DFT results

Compound & Space group & Case & Functional & Mean atomic volume [Å³/atom] \\
\hline
LaNbCoAu & Amm2 & - & PW91 & 21 \\
ordered Hf$_{0.25}$Zr$_{0.25}$Ti$_{0.5}$O$_{2}$ & C222 & (001) in-plane biaxial strain of +4.5% & PET-MAD-S 1.6 (machine-learned potential) & 13 \\